DFT results

compound; symmetry; case; method; remark; result
monoclinic Rb3Cu8Se6; C2/m; r2SCAN structure, axes b < c < a; r2SCAN + spin-orbit coupling + Boltzmann transport with a constant mean free path; not checked against measurements; "orbital contribution to the transverse MR ratio (3-axis avg., B·λ = 100 T·nm) 1.8 %; orbital contribution to the transverse MR ratio (3-axis avg., B·λ = 1000 T·nm) 53 %; longitudinal orbital magnetoresistance Δρ/ρ at Bℓ = 100 T nm, averaged over three axes 1.5 %; longitudinal orbital magnetoresistance Δρ/ρ at Bℓ = 1000 T nm, averaged over three axes 37 %"
complex of RhI(CO)2 with AlClI2 formed when RhCl(CO)2 and AlI3 exchange ligands in the gas phase; -; singlet; ωB97M-V//ωB97X-D3(BJ); not checked against measurements; relative enthalpy at 298 K (vs. separated reactants) -224.5 kJ/mol
Cu(111) with adsorbed OH and no other surface species or termination layer; -; coverage 1.14 per nm², intact; RPA@PBEsol//r2SCAN+rVV10; -; ΔE_ads (negative means binding) -2.83 eV
V_O in amorphous In-Ga-Zn-O (In:Ga:Zn = 4:1:1 at. ratio); -; mean over 5 sites with 2 In + 1 Ga around the O site, Fermi level at the conduction band minimum, against ½O2; DFT-HSE06; "a learned potential made the glass; not checked against measurements"; defect formation energy E^f[X^q] for q = +2 2.31 eV
aqueous cleavage of the Si-O bond of SiF3-OB(OH)3⁻ (a cluster model of borosilicate glass) by water; -; 3 further explicit waters, in pure water, associative path; B3LYP-D4/C-PCM; "this method missed its lab check; rough, as its top isn't a saddle"; Gibbs free energy at 25 °C of the upper point relative to the lower point (points taken from the ωB97M-V barrier) 26.6 kJ/mol
reaction Ru(PhEt)(chd)* → Ru(cyclo[C(CH2CH2)CHCHCHCHCH])(chd)* + H* on Ru(10-15); -; PhEt: ethylbenzene, chd: 1,3-cyclohexadiene; optB88-vdW//rev-vdW-DF2; "this method puts whole depositions too far uphill; a bond is so stretched that an adsorbate may be little more than its pieces"; energy change of the surface reaction, each species adsorbed on its own 0.13 eV
gaseous Zr(OMe)4; -; name: tetramethoxozirconium; ωB97M-V without VV10//ωB97X-D3(BJ); not checked against measurements; isotropic static electronic polarizability 17.0 Å³
amorphous In2O3; -; "O atom (bonded to 4 In; 2.56 Å from the defect) at an O vacancy (charge +2; the missing O was bonded to 4 In; nearest metals In at 2.3 Å, In at 2.5 Å, In at 2.5 Å, In at 2.6 Å and In at 3.1 Å)"; LAK on r2SCAN geometries; "such values missed their lab check; a learned potential made the glass"; ¹⁷O C_Q 1.71 MHz
wurtzite gallium nitride; P6_3mc; Li incorporated on the Ga sublattice (Li_{Ga}), charge 0, spin 1, about Cs symmetry, nucleus: N with 3 Ga at 1.95 Å and 1 Li at 2.33 Å, with the most spin, mean of 2 alike; DFT-HSE06; -; "isotropic part of the nitrogen-14 hyperfine tensor 13.3 MHz; dipolar hyperfine coupling T of ¹⁴N (A∥ = A_iso + 2T) 17.6 MHz; e²Qq/h (¹⁴N) 4.29 MHz; electric field gradient asymmetry parameter 0.04; Voronoi atomic spin population ρ 0.761 electrons; spin-up minus spin-down s occupation in the atom's PAW sphere 0.019 electrons"
RuAl(110) (clean surface); -; "surface Al atom (bonded to 6 Ru and 4 Al, and to I of the adsorbate; level with the adsorbate-free surface's top heavy atom) beside reacted SiH2I2 (split into SiH (on Ru), H (on Ru), I (on Ru) and I (on Al and Ru)), coverage 1.00 per nm²"; r2SCAN ΔSCF on r2SCAN+rVV10 geometries; "its lab check passed, but had no case like this; its calibration, in a metal, may not carry over; other products may be lower"; Al 2p3/2 core-level binding energy relative to EF (calibrated against one experimental peak) 72.36 eV
Ge(GeH3)2(OH)-H + HO2⁻ reaction (aqueous Ge–H oxidation, Ge cluster model); -; 3 further explicit waters, etchant at 1 mol/L, one-step oxidation; ωB97M-V/SMD//B3LYP-D4; "this method missed its lab check; the change with temperature is unreliable; B3LYP-D4 and ωB97M-V disagree, so the saddle may be misplaced; probably too high, as this functional overestimates saddles with a long O-O bond; ωB97M-V's barriers for Ge and SiGe are far above those from measured etch rates"; "ΔG‡ at 80 °C (maximum rise in G from the reactants or any prior minimum) 138.6 kJ/mol; log10 of the per-bond transition state theory rate in s⁻¹ at 80 °C in 1 M etchant -7.6"
tetragonal Al4Ca; I4/mmm; Al vacancy defect (Vac_{Al}), site of multiplicity 4 and symmetry 4mm; PBEsol + dilute-defect thermodynamics; the same calculation in r2SCAN missed its lab check on diffusion in compounds; "effective defect formation energy E_f,eff from the local Arrhenius slope of concentration at 300 °C, stoichiometric compound 0.58 eV; Arrhenius formation energy at 300 °C in Al-rich material (0.2 at.% excess Al) 0.68 eV; Arrhenius formation energy at 300 °C in Ca-rich material (0.2 at.% excess Ca) 0.07 eV"
tetragonal LaOs2Si2; I4/mmm; (111) top surface, current in that plane and perpendicular to [1-10], single crystal with fully diffuse surfaces; r2SCAN + a Boltzmann size-effect model; "not checked against measurements; its bulk resistivity comes from a calculation that missed its lab check"; "295 K resistivity of a 5 nm-thick film 19.9 micro-ohm cm; 295 K resistivity of a 10 nm-thick film 16.4 micro-ohm cm; 295 K resistivity of a 20 nm-thick film 14.5 micro-ohm cm"
fcc nickel; -; H at an interstitial site (H_{i}), in the lowest form on its migration path; RPBE; -; "site-projected magnetic moment at the solute, μ_solute 0.0 μ_B; defect-induced change in total magnetic moment -0.6 μ_B"
amorphous InGaZnO_x (In/Ga/Zn molar ratio 2/2/1); -; In atom (bonded to 6 O at 2.10 to 2.35 Å), defect-free, quenched sample 8; HSE06 on r2SCAN geometries; "such values missed their lab check, which had only other elements; a learned potential made the glass"; ¹¹⁵In C_Q -139 MHz
aqueous [MoOF3(OH)2]²⁻; -; octahedral, doublet; ωB97M-V/SMD//B3LYP-D4 with no outer waters; -; "Mo partial atomic charge (IAO) 1.88 e; mean IAO partial charge on the F ligands -0.70 e; oxo oxygen partial charge from intrinsic atomic orbital analysis -0.69 e; mean IAO charge of the hydroxo ligands -0.54 e; most positive IAO partial charge among the hydrogen atoms 0.382 e; Mo atomic spin density 0.96"
V_O with 2 added F near the a-HfO2/a-SiO2 interface; -; 1.2 Å into the amorphous HfO2 from interface 1; DFT-r2SCAN; "one site in one model; includes a wider rearrangement of the stack; not checked against measurements"; "binding energy of 2 F relative to free atoms (positive = bound), in charge state 0 before and after 12.50 eV; energy released on binding 2 free F atoms, for EF = E_CBM of amorphous HfO2 12.50 eV"
dissociative electron attachment to gas-phase SF3Cl yielding SF3⁻ + Cl; -; -; ωB97M-V//ωB97X-D3(BJ); not checked against measurements; 0 K thermochemical limit for the reaction -0.54 eV
t-HfO2 (space group P42/nmc) with 12.5% Ta on the cation sublattice and 3.12% compensating cation vacancies per cation site; -; stress-free, one quasi-random Hf27Ta4O64 cell; DFT-PBEsol; "not checked against measurements; the tetragonal cell is distorted, and is tetragonal only on average"; ε∞ (mean) 5.24
a-In-Ga-O (cation ratio In:Ga = 1:5); -; "Ga atom (neighbours O at 1.81, 1.86 and 1.87 Å; nearest metal Ga at 2.69 Å; 1.21 Å from the defect) at an O vacancy (charge +1; the missing O was bonded to 3 Ga; nearest metals Ga at 1.2 Å, Ga at 1.8 Å, Ga at 3.3 Å, Ga at 3.6 Å and Ga at 3.6 Å)"; DFT-r2SCAN; "a learned potential made the glass; this form is never the stable one in HSE06"; "s-like net spin within the atom's PAW radius 0.060 electrons; p component of the local spin magnetization in the PAW sphere 0.058 electrons; d contribution to the atomic spin moment inside the PAW sphere 0.016 electrons"
MeCHO adsorbed on amorphous SiO2 with 4.1 OH per nm²; -; coverage 0.69 per nm², reacted: its O on 1 Si, 1 of its C on 1 O, inserted into a surface bond, and in the surface 1 Si-O bond opened; RPBE-D3//r2SCAN+rVV10; "the same calculation in r2SCAN+rVV10 missed its lab check; one small patch, and a learned potential made the glass; the surface is metastable, as it has a lower form; other products may be lower"; reactive chemisorption energy, gas-phase reference (negative = exothermic) -1.22 eV
SiFCH3* on the Si-terminated hexagonal MoSi2(10-11) surface; -; -; rev-vdW-DF2; -; "d_min(Si_ads-Si_surf) 2.47 Å; shortest adsorbate-to-substrate Si–Mo bond distance 2.48 Å; r(C–H) within the adsorbate 1.10 Å; r(C–Si) within the adsorbate 1.87 Å; r(Si–F) within the adsorbate 1.63 Å"
bare Mo(110); -; "Cl atom (bonded to 3 Mo of the surface; one of 3 alike) of reacted Si(nPr)Cl3 (split into C3H7Si (on Mo) and 3 × Cl (on Mo)), coverage 0.89 per nm²"; PBEsol ΔSCF on r2SCAN+rVV10 geometries; "its lab check passed, but had no case like this; other products may be lower"; Cl 2p3/2 core-level binding energy relative to EF (calibrated against one experimental peak) 199.34 eV
CH3C(CH3)N on Co/Si-terminated CoSi(100); -; -; optB88-vdW//rev-vdW-DF2; the same calculation in rev-vdW-DF2 missed its lab check; formation energy relative to CH4(g), NH3(g) and H2(g) 1.65 eV